TiN (space group Fm-3m), in tension along [211], other stresses relaxed by RPBE (remark: not checked against measurements) => engineering tensile strain at the peak stress 15 %
tetragonal NbAl3 (space group I4/mmm), D022 structure, in tension along [110], other stresses relaxed by DFT (PBEsol) (remark: not checked against measurements) => engineering tensile strain at the peak stress 20 %
BN (space group F-43m), in tension along [100], other stresses relaxed by r2SCAN meta-GGA (remark: not checked against measurements; in r2SCAN an instability sets in before the peak) => engineering tensile strain at the peak stress 45 %
cubic NiAl (space group Pm-3m), tensile axis ∥ [100], all other σij = 0 by r2SCAN meta-GGA (remark: not checked against measurements; in r2SCAN an instability sets in before the peak) => engineering tensile strain at the peak stress 60 %
rhombohedral Al2O3 (space group R-3c), corundum structure, uniaxial tension along [10-11], all other stress components relaxed by r2SCAN meta-GGA (remark: not checked against measurements) => engineering tensile strain at the peak stress 13.9 %
Si (space group Fd-3m), in tension along [100], other stresses relaxed by RPBE (remark: not checked against measurements) => engineering tensile strain at the peak stress 27.5 %
hexagonal SiC (space group P6_3mc), 4H polytype, [2-1-13] uniaxial tension, all other stress components zero by r2SCAN meta-GGA (remark: not checked against measurements) => engineering tensile strain at the peak stress 16.5 %
GaAs (space group F-43m), in tension along [111], other stresses relaxed by RPBE (remark: not checked against measurements) => engineering tensile strain at the peak stress 14 %
hexagonal Si3N4 (space group P6_3/m), β-Si3N4 structure, uniaxial tensile stress along [2-1-10] by r2SCAN meta-GGA (remark: not checked against measurements) => engineering tensile strain at the peak stress 21.6 %
cubic CoSi2 (space group Fm-3m), fluorite structure, uniaxial tension along [100], all other stress components relaxed by RPBE (remark: not checked against measurements; in r2SCAN an instability sets in before the peak) => engineering tensile strain at the peak stress 55 %
cubic TaN (space group Fm-3m), tensile axis ∥ [110], all other σij = 0 by DFT (PBEsol) (remark: not checked against measurements; in r2SCAN the structure is unstable, or nearly so, even before it's strained; earlier instabilities weren't tested) => engineering tensile strain at the peak stress 7.2 %
cubic GaP (space group F-43m), tensile axis ∥ [110], all other σij = 0 by DFT (PBEsol) (remark: not checked against measurements) => engineering tensile strain at the peak stress 21.2 %